{"compound": "the product complex of the gas-phase protolysis Rh(CH2CHCHCH2)Cp + N2H4 → Rh(CH2CHCHCH2)(NH2NH) + CpH", "system": "singlet", "method": "ωB97X-D3(BJ)", "interatomic distance R(Rh-C) for the bond cleaved during the reaction [Å]": 2.24, "MBO(Rh–C) for the bond broken during the reaction": 0.97, "interatomic distance R(H-N) for the bond cleaved during the reaction [Å]": 2.53, "MBO(H–N) for the bond broken during the reaction": 0.00, "r(Rh–N) for the bond made in the reaction [Å]": 2.02, "Mayer bond order of the Rh–N bond formed in the reaction": 1.12}
{"compound": "transition state for the gas-phase ligand-exchange reaction Rh(CH2CHCH2)3 + SiCl4 → Rh(CH2CHCH2)2Cl + SiCl3CH2CHCH2", "system": "S = 0 pathway", "method": "ωB97X-D3(BJ)", "breaking Rh–C bond length [Å]": 2.16, "MBO of the breaking Rh–C bond": 0.78, "breaking Si–Cl bond length [Å]": 2.08, "MBO of the breaking Si–Cl bond": 1.02, "interatomic distance R(Rh-Cl) of the incipient bond [Å]": 2.50, "Rh–Cl Mayer bond order (forming bond)": 0.35}
{"compound": "gas-phase ligand exchange RhCp(CO)2 + Al(CH3)3 → Rh(CH3)(CO)2 + Al(CH3)2Cp", "method": "ωB97X-D3(BJ)", "Rh–C bond distance (reacting bond, first reactant) [Å]": 2.23, "Mayer bond order in reactant 1 of the Rh–C bond involved in the reaction": 1.68, "q(Rh) (Hirshfeld, reactant 1) [e]": 0.21, "Al–C interatomic distance for the bond undergoing reaction in the second reactant [Å]": 1.96, "MBO(Al–C) for the reacting bond in the second reactant": 1.05, "Hirshfeld charge on Al in the second reactant [e]": 0.59}
{"compound": "gas-phase silylation reaction Rh(CH2CHCH2)3 + SiHCl3 → Rh(CH2CHCH2)2(SiCl3) + CH3CHCH2", "method": "ωB97X-D3(BJ)", "Rh–C bond distance (reacting bond, first reactant) [Å]": 2.13, "Mayer bond order in reactant 1 of the Rh–C bond involved in the reaction": 1.77, "q(Rh) (Hirshfeld, reactant 1) [e]": 0.39, "H–Si interatomic distance for the bond undergoing reaction in the second reactant [Å]": 1.47, "MBO(H–Si) for the reacting bond in the second reactant": 0.94}
{"compound": "gas-phase silylation Rh(CH2CHCHCH2)Cp + SiH4 → Rh(CH2CHCHCH2)(SiH3) + CpH", "method": "ωB97X-D3(BJ)", "Rh–C bond distance (reacting bond, first reactant) [Å]": 2.20, "Mayer bond order in reactant 1 of the Rh–C bond involved in the reaction": 1.89, "q(Rh) (Hirshfeld, reactant 1) [e]": 0.34, "H–Si interatomic distance for the bond undergoing reaction in the second reactant [Å]": 1.48, "MBO(H–Si) for the reacting bond in the second reactant": 0.96}
{"compound": "the gas-phase ligand exchange Rh(C2H4)2Cp + AlH3 → RhH(C2H4)2 + AlH2Cp", "method": "ωB97X-D3(BJ)", "Rh–C bond distance (reacting bond, first reactant) [Å]": 2.20, "Mayer bond order in reactant 1 of the Rh–C bond involved in the reaction": 1.83, "q(Rh) (Hirshfeld, reactant 1) [e]": 0.37, "Al–H interatomic distance for the bond undergoing reaction in the second reactant [Å]": 1.59, "MBO(Al–H) for the reacting bond in the second reactant": 0.95, "Hirshfeld charge on Al in the second reactant [e]": 0.49}